Crystal; Space group; Case; Functional; Remark; Result
pyrargyrite Ag3SbS3; R3c; neutral Sb vacancy, 28-atom cell, from the pure elements; PBEsol+D3(BJ); doubtful: it includes the strain energy of another functional's geometry; formation energy 3.26 eV
AgCoAl; I4mm; (110) surface, 10.2 Å film; PBE; -; work function 4.42 eV
Ge3N4; I-43d; neutral F interstitial, 28-atom cell; mBJ; -; "total spin magnetic moment of the cell 1 μB; maximum spin magnetic moment on a single atom 0.142 μB"
LaMn2Si2; I4/mmm; Sb dopant on a Si site, biaxial ε∥ = -1.5% on (001), 10% Sb; PBEsol; -; "lattice parameter a 3.907 angstrom; unit cell dimension c 10.86 angstrom; average distance from the dopant site to its 4 nearest neighbors 2.506 angstrom; ΔV_atom/V_atom 1.946 %"
Ga2AlAs3; I-4m2; (100)-oriented surface, thickness t = 8.1 Å; HSEsol; -; valence band maximum below the vacuum level 5.60 eV
Hf2InC MAX phase; -; neutral Hf-on-In antisite defect, 32-atom host supercell; PBE; -; density of states within about 0.4 eV of the Fermi energy 0.408 states/eV per atom
2H-SiC; -; (11-20)-oriented surface, d_slab = 9.3 Å, hydrogen termination; PBE; -; CBM depth below vacuum 2.21 eV
GeC7; P-43m; neutral vacancy on the Ge sublattice, 64-atom host supercell; r2SCAN; -; "total spin magnetic moment of the cell 2 μB; maximum spin magnetic moment on a single atom 0.260 μB"
L10 NiFe; P4/mmm; (110)-oriented surface, thickness t = 14.0 Å; PET-OMat-S (machine-learned potential); -; γ_surf 2.48 J/m2
W3MoTe7Se; Pm; -; PBE+D3(BJ); -; volume per atom 24.0 Å3/atom
ordered Sc0.5Al0.5N; R3m; neutral native Al interstitial, 28-atom host supercell; LDA; -; "calculated largest gap near EF 2.489 eV; calculated HOMO-LUMO energy gap ΔEHL 0.000 eV"
SiGe5N8; Pm; neutral Ge vacancy (site 1 of 5), 28-atom cell; PW91; -; "total spin magnetic moment of the cell 4.001 μB; maximum spin magnetic moment on a single atom 0.601 μB"